Simulation summary

Rb6K12Tm5IrV12O48 (P-31m) was studied in DFT (r2SCAN), where its volume per atom equals 16.1 Å^3/atom.

SrCuSi (Immm) was studied in DFT (r2SCAN), where its volume per atom equals 22.7 Å^3/atom.

TaMnCo2Sb2 (I-42d) was studied in DFT (r2SCAN), where its volume per atom equals 17.1 Å^3/atom.

Within r2SCAN+rVV10, Cs2 Pd3 Rh1 Te6 (R$\bar{3}$m) is found to have a volume per atom of 32.2 Å^3/atom.

Within r2SCAN+U, LiMnP3O9 (P-6c2) is found to have a volume per atom of 12.2 Å^3/atom.

Within DFT (r2SCAN), Hg1 O40 Si8 Sr23 (P4) is found to have a volume per atom of 14.3 Å^3/atom.

Within r2SCAN+rVV10, Sc4 Se3 Sn1 (P4/nmm) is found to have a volume per atom of 21.5 Å^3/atom.

Within r2SCAN+rVV10, B2 Co2 La4 Na1 Zn2 (I4/mmm) is found to have a volume per atom of 22.2 Å^3/atom.